With RPBE//r2SCAN+rVV10, we obtain for the ligand transfer F* + Sn(acac)2 → acac* + SnF(acac), which hands acac to a top Ca atom (originally bonded to 7 F) on CaF$_2$(111) surface (1.52 nm² cell) (remark: r2SCAN+rVV10 missed its lab check on barriers; a higher saddle may lie on the way; a lower path may exist) an activation barrier (from the adsorbed state) of 0.62 eV, a transition-state energy (relative to the separated reactants) of 1.31 eV, a reverse barrier (from the adsorbed products) of 0.64 eV and an overall barrier (largest rise from any state to a later one, desorption included) of 1.31 eV.

Calculations on V_N in wurtzite InN (charge +1, no free-carrier scattering, 1e20 defects/cm³, averaged over directions) with HSE06 (partly with r2SCAN force constants) + T-matrix and Boltzmann transport (remark: the same calculation in r2SCAN missed its lab check on dopants that give free carriers; the defect's scattering is probably a little low; a lower structure may have been missed; this charge state may not be the stable one) yield a reduction of the lattice thermal conductivity at 300 K of 66 % and an added thermal resistivity at 300 K of 15 m K/kW.

With HSE, we obtain for the platinum interstitial (Pt$_{i}$) in sapphire (Al$_2$O$_3$) (in the lowest form on its migration path) (remark: a rival form or path lies close; not checked against measurements) a relaxation volume (charge +2, Fermi level at the valence band top) of 22.7 Å³ and a relaxation volume (charge +2, Fermi level at the conduction band bottom) of 39.1 Å³.

With HSE06-D3(BJ)//r2SCAN+rVV10, we obtain for the etch step (*O)SiF3 + CH3F(g) → *OCH3 + SiF4(g) (CH3F breaking the last Si-O back bond; once the site has reacted with 1 HF) on hydroxylated α-quartz SiO$_2$(0001) (9.7 geminal silanols/nm²) (1.44 nm² cell) (remark: not checked against measurements; other bonds change too) a reaction energy (from the separated reactants to the separated products) of 0.37 eV and a reaction energy (from the separated reactants to the adsorbed products, before desorption) of 0.10 eV.

With r2SCAN with half a core hole, we obtain for an O atom (neighbours Ga at 1.85 Å (which has 5 O), Ga at 1.93 Å (5 O), In at 2.18 Å (5 O)) in amorphous In-Ga oxide (In:Ga = 1:2) (defect-free, quenched sample 1, 1 eV broadening, energy scale calibrated to ZnO's measured peak) (remark: not checked against measurements; a learned potential made the glass) a peak cross-section of the O K-edge absorption (1st of 3 peaks) of 1.54 Mb, a peak cross-section of the O K-edge absorption (2nd of 3 peaks) of 0.60 Mb and a peak cross-section of the O K-edge absorption (3rd of 3 peaks) of 0.55 Mb.

Calculations on a bilayer of MoSiGeN4 (N-Si-N-Mo-N-Ge-N from the bottom) on MoSi2N4 in AbBcBbA CaAbAaC stacking (sites lettered from the bottom, anions in capitals, strained to a common lattice) with r2SCAN+rVV10 (remark: not checked against measurements) yield a valence band maximum relative to the vacuum above (at Γ) of -5.932 eV, a share of the valence band maximum on layer 1 from the bottom of 6 %, a share of the valence band maximum on layer 2 from the bottom of 94 %, a conduction band minimum relative to the vacuum above (at K) of -4.397 eV, a share of the conduction band minimum on layer 1 from the bottom of 100 % and a share of the conduction band minimum on layer 2 from the bottom of 0.00 %.

With TASK, we obtain for substitutional Ga on the Si site near the interface of Si$_3$N$_4$ on the polar faces of Al$_{0.25}$Ga$_{0.75}$N (1.7 Å into the amorphous Si3N4 from interface 1, the metal face, (0001), of Al0.25Ga0.75N against Si3N4, at a site bonded to 4 N) (remark: one site in one model; shallow levels aren't counted) a stable charge with the Fermi level at the VBM of Al0.25Ga0.75N of 0.00 e and a stable charge with the Fermi level at the CBM of Al0.25Ga0.75N of -1 e.

Calculations on TiI4 adsorbed on Al-terminated γ-TiAl(110) precovered with 8.8 CH3 per nm² (1.37 nm² cell) with optB88-vdW//rev-vdW-DF2 (remark: the same calculation in rev-vdW-DF2 missed its lab check on clean surfaces; the surface itself rearranges; the layer rearranges into a lower form than its reference; the layer has a lower arrangement that the search missed; the search may have missed a lower arrangement of the layer; may include a further rebuilding of the surface; the layer is metastable) yield an adsorption energy (negative if bound) of -0.92 eV.

With HSE06 on r2SCAN geometries, we obtain for an O atom (bonded to 2 In and 1 Zn; 3.69 Å from the defect) at an O vacancy holding one H (charge +1; as H on metal; the missing O was bonded to 2 In and 2 Zn; nearest metals Zn at 2.2 Å, Zn at 2.3 Å, In at 2.3 Å, In at 2.6 Å and In at 3.0 Å) in amorphous oxide of In and Zn in the atomic ratio 2:1 (remark: such values missed their lab check; a learned potential made the glass) a quadrupole coupling C_Q of ¹⁷O of 4.90 MHz.

Calculations on H diffusion along the Σ13 (320)[001] symmetric tilt grain boundary in fcc Cu with GGA-PBEsol (remark: the same calculation in r2SCAN missed its lab check) yield a migration barrier of the interstitial H (along [001]) of 0.29 eV and a migration barrier of the interstitial H (along [2-30]) of 0.68 eV.

Calculations on substitutional copper on the silicon site (Cu$_{Si}$) in 3C-SiC (space group F-43m) (3C polytype, charge 0, spin 3/2, about Td symmetry, nucleus: Cu with 4 C at 2.01 Å, part of the defect and with the most spin) with r2SCAN on HSE06 geometries (remark: transition-metal guests' couplings missed their lab check; much of the isotropic part may be the PAW potential's error; the orbital term is left out, and may be large) yield an isotropic ⁶³Cu hyperfine coupling a of -135 MHz.

Calculations on the cobalt interstitial (Co$_{i}$) in diamond-cubic Ge (charge +1, 2 unpaired electrons, no free-carrier scattering) with PBEsol (partly with r2SCAN force constants) + T-matrix and Boltzmann transport (remark: the same calculation in r2SCAN missed its lab check on dopants that give free carriers; leaves out scattering by the defect's spin or reorientation; the host's gap nearly or wholly closes in this functional; sensitive to a small gap between the defect's levels) yield a lattice thermal conductivity at 300 K (1e17 defects/cm³) of 49.9 W/(m K), a lattice thermal conductivity at 300 K (1e18 defects/cm³) of 49.4 W/(m K), a lattice thermal conductivity at 300 K (1e19 defects/cm³) of 45.8 W/(m K), a lattice thermal conductivity at 300 K (1e20 defects/cm³) of 33.6 W/(m K) and a lattice thermal conductivity at 300 K (1e21 defects/cm³) of 17.2 W/(m K).